PBEsol predicts that Co on a lattice site in α-Ti (P6_3/mmc, hexagonal) (remark: this method missed its lab check) has a formation energy relative to the unstrained crystal at -1.5% hydrostatic volume strain of -93 meV, a formation energy relative to the unstrained crystal at +1.5% hydrostatic volume strain of 88 meV, a change in defect formation energy at -2% biaxial strain in the (001) plane of -132 meV, a ΔEf at -1% strain under uniaxial stress along [100] of -21 meV and a ΔEf at +1% strain under uniaxial stress along [100] of 7 meV. HSE06 gives F in an interstitial position next to O replacing C in 4H-SiC (lowest-energy configuration for each charge state) (remark: not checked against measurements) a ΔEf (q = +1, EF = E_VBM) at a hydrostatic volume change ΔV/V0 = -1.5% of 210 meV, a ΔEf (q = +1, EF = E_VBM) at a hydrostatic volume change ΔV/V0 = +1.5% of -204 meV, a formation enthalpy change of the defect in charge state +1 with -2% equibiaxial strain in the (001) plane, Fermi energy at the valence-band edge of 484 meV, a formation enthalpy change of the defect in charge state +1 with +2% equibiaxial strain in the (001) plane, Fermi energy at the valence-band edge of -401 meV, a strain-induced shift in formation energy for the lowest-energy defect orientation, uniaxial stress along [100], -1% strain, q = +1, EF = E_VBM of 61 meV and a strain-induced shift in formation energy for the lowest-energy defect orientation, uniaxial stress along [100], +1% strain, q = +1, EF = E_VBM of -110 meV. HSE06 predicts that Si replacing Hf next to N replacing O in HfO2 (Pca2_1, orthorhombic) (lowest-energy configuration for each charge state) (remark: not checked against measurements) has a ΔEf (q = +1, EF = E_VBM) at a hydrostatic volume change ΔV/V0 = -1.5% of 38 meV, a ΔEf (q = +1, EF = E_VBM) at a hydrostatic volume change ΔV/V0 = +1.5% of -58 meV, a formation enthalpy change of the defect in charge state +1 with -2% equibiaxial strain in the (001) plane, Fermi energy at the valence-band edge of -64 meV, a formation energy relative to the unstrained crystal at -1% strain under [100] uniaxial stress, charge +1, Fermi energy at the valence band edge of 17 meV and a formation energy relative to the unstrained crystal at +1% strain under [100] uniaxial stress, charge +1, Fermi energy at the valence band edge of -30 meV. PBEsol gives Re on a lattice site in face-centered cubic Rh (remark: this method missed its lab check) a formation energy relative to the unstrained crystal at -1.5% hydrostatic volume strain of 26 meV, a formation energy relative to the unstrained crystal at +1.5% hydrostatic volume strain of -22 meV, a change in defect formation energy at -2% biaxial strain in the (111) plane of 60 meV, a change in defect formation energy at +2% biaxial strain in the (111) plane of -38 meV, a ΔEf at -1% strain under uniaxial stress along [100] of 7 meV and a ΔEf at +1% strain under uniaxial stress along [100] of -6 meV. HSE06 predicts that Sn replacing In next to Li replacing Zn in InGaZnO4 (P2/m, monoclinic) (cation-ordered cell, minimum-energy defect configuration for every charge state) (remark: not checked against measurements) has a hydrostatic strain-induced shift in formation energy for charge state q = 0 at ΔV/V = -1.5% of -72 meV, a hydrostatic strain-induced shift in formation energy for charge state q = 0 at ΔV/V = +1.5% of 60 meV, a ΔE_form (-2% biaxial strain, (001) plane, q = 0) of -104 meV, a ΔE_form (+2% biaxial strain, (001) plane, q = 0) of 115 meV, a strain-induced shift in formation energy for charge state q = 0, uniaxial stress along [100], ε = -1% of -15 meV and a strain-induced shift in formation energy for charge state q = 0, uniaxial stress along [100], ε = +1% of 16 meV. PBEsol predicts that Be on a lattice site in face-centered cubic Pt (remark: this method missed its lab check) has a formation energy relative to the unstrained crystal at -1.5% hydrostatic volume strain of -138 meV, a formation energy relative to the unstrained crystal at +1.5% hydrostatic volume strain of 126 meV, a change in defect formation energy at -2% biaxial strain in the (111) plane of -148 meV, a change in defect formation energy at +2% biaxial strain in the (111) plane of 133 meV, a ΔEf at -1% strain under uniaxial stress along [100] of -17 meV and a ΔEf at +1% strain under uniaxial stress along [100] of 14 meV. HSE06 predicts that Pt in an interstitial position in Si-I (lowest-energy configuration for each charge state) has a ΔEf (q = +1, EF = E_VBM) at a hydrostatic volume change ΔV/V0 = -1.5% of 139 meV, a ΔEf (q = +1, EF = E_VBM) at a hydrostatic volume change ΔV/V0 = +1.5% of -132 meV and a strain-induced shift in formation energy for the lowest-energy defect orientation, uniaxial stress along [110], +1% strain, q = +1, EF = E_VBM of -37 meV. HSE06 predicts that a Ga vacancy next to O replacing As in zinc blende GaAs (F-43m, cubic) (lowest-energy configuration for each charge state) has a ΔEf (q = -2, EF = E_VBM) at a hydrostatic volume change ΔV/V0 = -1.5% of -226 meV, a ΔEf (q = -2, EF = E_VBM) at a hydrostatic volume change ΔV/V0 = +1.5% of 201 meV, a change in defect formation energy at -2% biaxial strain in the (001) plane, most favorable orientation, charge state -2, Fermi level at the VBM of -550 meV, a change in defect formation energy at +2% biaxial strain in the (001) plane, most favorable orientation, charge state -2, Fermi level at the VBM of -6 meV, a strain-induced shift in formation energy for the lowest-energy defect orientation, uniaxial stress along [110], -1% strain, q = -2, EF = E_VBM of -236 meV and a strain-induced shift in formation energy for the lowest-energy defect orientation, uniaxial stress along [110], +1% strain, q = -2, EF = E_VBM of -26 meV. HSE06 gives Sb replacing Hf in HfZrO4 (Pc, monoclinic) (atomically ordered alloy, global-minimum geometry for each charge state q) (remark: not checked against measurements) a ΔEf (q = -1, EF = E_VBM) at a hydrostatic volume change ΔV/V0 = -1.5% of 196 meV, a ΔEf (q = -1, EF = E_VBM) at a hydrostatic volume change ΔV/V0 = +1.5% of -187 meV, a formation enthalpy change of the defect in charge state -1 with -2% equibiaxial strain in the (001) plane, Fermi energy at the valence-band edge of 381 meV, a formation enthalpy change of the defect in charge state -1 with +2% equibiaxial strain in the (001) plane, Fermi energy at the valence-band edge of -385 meV, a formation energy relative to the unstrained crystal at -1% strain under [100] uniaxial stress, charge -1, Fermi energy at the valence band edge of 44 meV and a formation energy relative to the unstrained crystal at +1% strain under [100] uniaxial stress, charge -1, Fermi energy at the valence band edge of -48 meV. HSE06 gives Sb replacing Si next to Ga replacing Si in zinc blende SiGe (F-43m, cubic) (atomically ordered alloy, global-minimum geometry for each charge state q) (remark: not checked against measurements) a hydrostatic strain-induced shift in formation energy for charge state q = 0 at ΔV/V = -1.5% of 134 meV, a hydrostatic strain-induced shift in formation energy for charge state q = 0 at ΔV/V = +1.5% of -130 meV, an E_f(ε) − E_f(0) for charge state q = 0, biaxial strain ε = -2% in the (001) plane, most favorable orientation of 221 meV, an E_f(ε) − E_f(0) for charge state q = 0, biaxial strain ε = +2% in the (001) plane, most favorable orientation of -230 meV, a formation energy at -1% strain under [110] uniaxial stress relative to the unstrained crystal, charge state 0, energetically most favourable orientation of 52 meV and a formation energy at +1% strain under [110] uniaxial stress relative to the unstrained crystal, charge state 0, energetically most favourable orientation of -56 meV. HSE06 predicts that Y replacing Hf in zircon-type HfSiO4 (lowest-energy configuration for each charge state) (remark: the supercell may bias an open shell's anisotropy; not checked against measurements) has a hydrostatic strain-induced shift in formation energy for charge state q = 0 at ΔV/V = -1.5% of 214 meV, a hydrostatic strain-induced shift in formation energy for charge state q = 0 at ΔV/V = +1.5% of -214 meV, a ΔE_form (-2% biaxial strain, (001) plane, q = 0) of 327 meV, a ΔE_form (+2% biaxial strain, (001) plane, q = 0) of -303 meV, a formation energy at -1% strain under [100] uniaxial stress relative to the unstrained crystal, charge state 0, energetically most favourable orientation of 71 meV and a formation energy at +1% strain under [100] uniaxial stress relative to the unstrained crystal, charge state 0, energetically most favourable orientation of -80 meV. HSE06 predicts that Li on Be's site in wurtzite BeO (P63mc) (in its lowest form at each charge) (remark: not checked against measurements) has a ΔEf (q = -1, EF = E_VBM) at a hydrostatic volume change ΔV/V0 = -1.5% of 110 meV, a ΔEf (q = -1, EF = E_VBM) at a hydrostatic volume change ΔV/V0 = +1.5% of -110 meV, a formation enthalpy change of the defect in charge state -1 with -2% equibiaxial strain in the (001) plane, Fermi energy at the valence-band edge of 237 meV, a formation enthalpy change of the defect in charge state -1 with +2% equibiaxial strain in the (001) plane, Fermi energy at the valence-band edge of -365 meV, a strain-induced shift in formation energy for the lowest-energy defect orientation, uniaxial stress along [100], -1% strain, q = -1, EF = E_VBM of 51 meV and a strain-induced shift in formation energy for the lowest-energy defect orientation, uniaxial stress along [100], +1% strain, q = -1, EF = E_VBM of -70 meV. HSE06 gives Ca replacing Al in wurtzite AlN (P6_3mc, hexagonal) (lowest-energy configuration for each charge state) (remark: not checked against measurements) a hydrostatic strain-induced shift in formation energy for charge state q = 0 at ΔV/V = -1.5% of 244 meV, a hydrostatic strain-induced shift in formation energy for charge state q = 0 at ΔV/V = +1.5% of -240 meV, a ΔE_form (-2% biaxial strain, (001) plane, q = 0) of 522 meV, a ΔE_form (+2% biaxial strain, (001) plane, q = 0) of -562 meV, a formation energy at -1% strain under [100] uniaxial stress relative to the unstrained crystal, charge state 0, energetically most favourable orientation of 93 meV and a formation energy at +1% strain under [100] uniaxial stress relative to the unstrained crystal, charge state 0, energetically most favourable orientation of -102 meV. HSE06 gives C replacing O in monoclinic ZrO2 (P2_1/c, monoclinic) (lowest-energy configuration for each charge state) (remark: the supercell may bias an open shell's anisotropy; not checked against measurements) a ΔEf (q = +3, EF = E_VBM) at a hydrostatic volume change ΔV/V0 = -1.5% of -24 meV, a ΔEf (q = +3, EF = E_VBM) at a hydrostatic volume change ΔV/V0 = +1.5% of -36 meV, a formation enthalpy change of the defect in charge state +3 with -2% equibiaxial strain in the (001) plane, Fermi energy at the valence-band edge of -83 meV, a formation enthalpy change of the defect in charge state +3 with +2% equibiaxial strain in the (001) plane, Fermi energy at the valence-band edge of -165 meV, a formation energy relative to the unstrained crystal at -1% strain under [100] uniaxial stress, charge +3, Fermi energy at the valence band edge of -59 meV and a formation energy relative to the unstrained crystal at +1% strain under [100] uniaxial stress, charge +3, Fermi energy at the valence band edge of 45 meV. PBEsol predicts that Ge on Si's site in B20 CoSi (P213) (remark: a doubtful electronic state; not checked against measurements) has a formation energy relative to the unstrained crystal at -1.5% hydrostatic volume strain of 62 meV, a formation energy relative to the unstrained crystal at +1.5% hydrostatic volume strain of -60 meV, a change in defect formation energy at -2% biaxial strain in the (001) plane of 104 meV, a change in defect formation energy at +2% biaxial strain in the (001) plane of -93 meV, a ΔEf at -1% strain under uniaxial stress along [100] of 18 meV and a ΔEf at +1% strain under uniaxial stress along [100] of -17 meV. HSE06 gives a Sc vacancy next to an O vacancy in cubic Sc2O3 (Ia-3, cubic) (lowest-energy configuration for each charge state) (remark: not checked against measurements) a ΔEf (q = -1, EF = E_VBM) at a hydrostatic volume change ΔV/V0 = -1.5% of 88 meV, a ΔEf (q = -1, EF = E_VBM) at a hydrostatic volume change ΔV/V0 = +1.5% of -105 meV, a change in defect formation energy at -2% biaxial strain in the (001) plane, most favorable orientation, charge state -1, Fermi level at the VBM of -25 meV, a change in defect formation energy at +2% biaxial strain in the (001) plane, most favorable orientation, charge state -1, Fermi level at the VBM of -353 meV, a strain-induced shift in formation energy for the lowest-energy defect orientation, uniaxial stress along [110], -1% strain, q = -1, EF = E_VBM of -48 meV and a strain-induced shift in formation energy for the lowest-energy defect orientation, uniaxial stress along [110], +1% strain, q = -1, EF = E_VBM of -92 meV. HSE06 gives C on N's site next to P on Si's site in β-Si3N4 (P63/m) (in its lowest form at each charge) (remark: the pair may not be bound; not checked against measurements) a ΔEf (q = -2, EF = E_VBM) at a hydrostatic volume change ΔV/V0 = -1.5% of 132 meV, a ΔEf (q = -2, EF = E_VBM) at a hydrostatic volume change ΔV/V0 = +1.5% of -144 meV, a formation enthalpy change of the defect in charge state -2 with -2% equibiaxial strain in the (001) plane, Fermi energy at the valence-band edge of 352 meV, a formation enthalpy change of the defect in charge state -2 with +2% equibiaxial strain in the (001) plane, Fermi energy at the valence-band edge of -480 meV, a strain-induced shift in formation energy for the lowest-energy defect orientation, uniaxial stress along [100], -1% strain, q = -2, EF = E_VBM of -37 meV and a strain-induced shift in formation energy for the lowest-energy defect orientation, uniaxial stress along [100], +1% strain, q = -2, EF = E_VBM of -114 meV. HSE06 gives a vacancy of Y next to interstitial H in cubic Y2O3 (Ia-3) (in its lowest form at each charge) (remark: not checked against measurements) a ΔEf (q = -2, EF = E_VBM) at a hydrostatic volume change ΔV/V0 = -1.5% of 96 meV, a ΔEf (q = -2, EF = E_VBM) at a hydrostatic volume change ΔV/V0 = +1.5% of -112 meV, a change in defect formation energy at -2% biaxial strain in the (001) plane, most favorable orientation, charge state -2, Fermi level at the VBM of -50 meV, a change in defect formation energy at +2% biaxial strain in the (001) plane, most favorable orientation, charge state -2, Fermi level at the VBM of -368 meV, a strain-induced shift in formation energy for the lowest-energy defect orientation, uniaxial stress along [110], -1% strain, q = -2, EF = E_VBM of -40 meV and a strain-induced shift in formation energy for the lowest-energy defect orientation, uniaxial stress along [110], +1% strain, q = -2, EF = E_VBM of -71 meV. HSE06 gives F in an interstitial position next to N replacing O in α-quartz SiO2 (P3_221, trigonal) (lowest-energy configuration for each charge state) (remark: not checked against measurements) a hydrostatic strain-induced shift in formation energy for charge state q = 0 at ΔV/V = -1.5% of 38 meV, a hydrostatic strain-induced shift in formation energy for charge state q = 0 at ΔV/V = +1.5% of -33 meV, a ΔE_form (-2% biaxial strain, (001) plane, q = 0) of 112 meV, a ΔE_form (+2% biaxial strain, (001) plane, q = 0) of -79 meV, a formation energy at -1% strain under [100] uniaxial stress relative to the unstrained crystal, charge state 0, energetically most favourable orientation of 5 meV and a formation energy at +1% strain under [100] uniaxial stress relative to the unstrained crystal, charge state 0, energetically most favourable orientation of -34 meV. HSE06 gives Al on Si's site in Si2N2O (Cmc21) (in its lowest form at each charge) (remark: the supercell may bias an open shell's anisotropy; not checked against measurements) a hydrostatic strain-induced shift in formation energy for charge state q = 0 at ΔV/V = -1.5% of 82 meV, a hydrostatic strain-induced shift in formation energy for charge state q = 0 at ΔV/V = +1.5% of -91 meV, a ΔE_form (-2% biaxial strain, (001) plane, q = 0) of 135 meV, a ΔE_form (+2% biaxial strain, (001) plane, q = 0) of -222 meV, a strain-induced shift in formation energy for charge state q = 0, uniaxial stress along [100], ε = -1% of 42 meV and a strain-induced shift in formation energy for charge state q = 0, uniaxial stress along [100], ε = +1% of -51 meV. PBEsol predicts that O replacing C in cubic TaC (remark: not checked against measurements) has a formation energy relative to the unstrained crystal at -1.5% hydrostatic volume strain of 38 meV, a formation energy relative to the unstrained crystal at +1.5% hydrostatic volume strain of -44 meV, a change in defect formation energy at -2% biaxial strain in the (001) plane of 57 meV, a change in defect formation energy at +2% biaxial strain in the (001) plane of -118 meV, a ΔEf at -1% strain under uniaxial stress along [100] of 18 meV and a ΔEf at +1% strain under uniaxial stress along [100] of -23 meV. PBEsol predicts that Y replacing Ni in MnP-type NiSi (Pnma, orthorhombic) (remark: not checked against measurements) has a formation energy relative to the unstrained crystal at -1.5% hydrostatic volume strain of 376 meV, a formation energy relative to the unstrained crystal at +1.5% hydrostatic volume strain of -364 meV, a change in defect formation energy at -2% biaxial strain in the (001) plane of 110 meV, a change in defect formation energy at +2% biaxial strain in the (001) plane of -240 meV, a ΔEf at -1% strain under uniaxial stress along [100] of 34 meV and a ΔEf at +1% strain under uniaxial stress along [100] of -35 meV. HSE06 gives Fe replacing Mg in rock salt MgO (lowest-energy configuration for each charge state) (remark: the supercell may bias an open shell's anisotropy; not checked against measurements) a ΔEf (q = -1, EF = E_VBM) at a hydrostatic volume change ΔV/V0 = -1.5% of 78 meV, a ΔEf (q = -1, EF = E_VBM) at a hydrostatic volume change ΔV/V0 = +1.5% of -77 meV, a change in defect formation energy at -2% biaxial strain in the (001) plane, most favorable orientation, charge state -1, Fermi level at the VBM of 80 meV, a change in defect formation energy at +2% biaxial strain in the (001) plane, most favorable orientation, charge state -1, Fermi level at the VBM of -179 meV, a strain-induced shift in formation energy for the lowest-energy defect orientation, uniaxial stress along [110], -1% strain, q = -1, EF = E_VBM of -2 meV and a strain-induced shift in formation energy for the lowest-energy defect orientation, uniaxial stress along [110], +1% strain, q = -1, EF = E_VBM of -80 meV. HSE06 gives a Zn vacancy next to Si replacing Zn in wurtzite ZnO (P6_3mc, hexagonal) (lowest-energy configuration for each charge state) (remark: not checked against measurements) a ΔEf (q = +1, EF = E_VBM) at a hydrostatic volume change ΔV/V0 = -1.5% of -5 meV, a ΔEf (q = +1, EF = E_VBM) at a hydrostatic volume change ΔV/V0 = +1.5% of -17 meV, a formation enthalpy change of the defect in charge state +1 with -2% equibiaxial strain in the (001) plane, Fermi energy at the valence-band edge of 27 meV, a formation enthalpy change of the defect in charge state +1 with +2% equibiaxial strain in the (001) plane, Fermi energy at the valence-band edge of -124 meV, a strain-induced shift in formation energy for the lowest-energy defect orientation, uniaxial stress along [100], -1% strain, q = +1, EF = E_VBM of 3 meV and a strain-induced shift in formation energy for the lowest-energy defect orientation, uniaxial stress along [100], +1% strain, q = +1, EF = E_VBM of -21 meV.